Computed values

At the optB86b-vdW on r²SCAN geometries level, calcium diffusion by exchange with a vacancy in Ru2Al3 [I4/mmm, No. 139] (on Ru's site, paired with a vacancy of Ru, rich limits set by the pure elements or spontaneous vacancies, ignoring other compounds) (remark: the same calculation in r2SCAN missed its lab check; diffusion in real samples may be far faster) shows an activation energy for diffusion including vacancy formation in the ruthenium-rich limit of 4.61 eV and an activation energy for diffusion including vacancy formation in the aluminum-rich limit of 2.94 eV.
At the RPBE on r²SCAN geometries level, silicon diffusion by exchange with a vacancy in ZrB2 (zirconium diboride) [P6/mmm, No. 191] (on Zr's site, paired with a vacancy of Zr, rich limits set by the pure elements or spontaneous vacancies, ignoring other compounds) (remark: the same calculation in r2SCAN missed its lab check; may not be converged with the cell's size; diffusion in real samples may be far faster) shows an activation energy for diffusion including vacancy formation in the zirconium-rich limit of 8.31 eV and an activation energy for diffusion including vacancy formation in the boron-rich limit of 5.32 eV.